Compound & Space group & System & Theory & Remark & Result \\
\hline
ordered Mg$_{0.75}$Zn$_{0.25}$O & Pm & - & PBEsol & - & computed smallest direct gap 2.509 eV \\
K2GaYO4 & P2/m & - & r2SCAN & without LO-TO splitting & highest zone-center phonon 554 cm⁻¹ \\
LiGaTe2 & I4/mcm & - & HSE06 & - & density 5.154 g/cm³; mean distance to the nearest neighbour 2.823 Å; lattice constant a 7.970 Å; lattice constant c 6.733 Å; mean distance from the Li site to its 10 nearest neighbours 3.373 Å \\
ZnHg$_{2}$PbTe$_{4}$ & Pmm2 & - & PBEsol & without LO-TO splitting & highest zone-center phonon 188 cm⁻¹ \\
AgIF$_{6}$ & Fm$\bar{3}$m & - & r2SCAN & - & formation energy -1.5 eV per atom \\
AlZnIr$_{2}$ & P4/mmm & - & PET-OMat-S (machine-learned potential) & without LO-TO splitting & highest zone-center phonon 347 cm⁻¹ \\
MoCrLa$_{2}$O$_{8}$ & C2 & +2% axial strain in the [001] direction & TM & - & magnetic moment 0.2 μB per atom \\
SnAl$_{2}$ZnSb$_{4}$ & I$\bar{4}$2m & - & PBEsol & - & elastic Debye temperature 246.2 K \\
CdNaCl$_{3}$ & Pm$\bar{3}$m & - & PBEsol & without LO-TO splitting & highest zone-center phonon 266 cm⁻¹ \\
Sn$_{2}$InNi$_{3}$ & P6/mmm & under biaxial strain of -1.5% in the (0001) plane & PBEsol & - & lowest optical phonon at the zone centre (negative if imaginary) 80.74 cm⁻¹ \\
Zn$_{3}$PdNi$_{2}$ & P4/mmm & lattice parameters set to Rh$_{2}$PdZn$_{3}$ values & r2SCAN & - & computed band gap 0.0 eV \\
GaInAsSb & P3m1 & +0.75% biaxial strain in the (11-20) plane & PBE0+SOC & - & volume 29 Å³ per atom \\